Calculated properties

With HSE06-D3(BJ)//r2SCAN+rVV10, we obtain for the reaction Si3H8(g) → Si2H5* + SiH3* (dissociative adsorption; Si2H5 goes to the Si adatom and SiH3 to the Si rest atom) at an adatom and the nearest rest atom (bare Si and bare Si) on bare Si(111) 2×2 surface with Si adatoms (1.54 nm² supercell) (remark: its k-points omit Γ, so the gap may be too wide) a calculated gap of the thin slab with its surface states (before the step) of 1.11 eV, a highest occupied level of the slab (before the step, relative to vacuum) of -5.26 eV, a lowest unoccupied level of the slab (before the step, relative to vacuum) of -4.15 eV, a calculated gap of the thin slab with its surface states (at the transition state) of 1.08 eV and a calculated gap of the thin slab with its surface states (with the products adsorbed) of 1.00 eV.